DFT results

When H_i near the a-Y$_2$O$_3$/a-SiO$_2$ interface (5.6 Å into the amorphous Y2O3 from interface 2, bonded to 1 O + 1 Y at charge +1, bonded to 4 Y at charge -2) is calculated with TASK (remark: one site in one model; shallow levels aren't counted; its depth differs with its charge), the stable charge state q at E$_F$ = E$_V$ (amorphous Y$_2$O$_3$) is 1 e and the charge state of lowest formation energy at the conduction band minimum of amorphous Y$_2$O$_3$ is -2 e.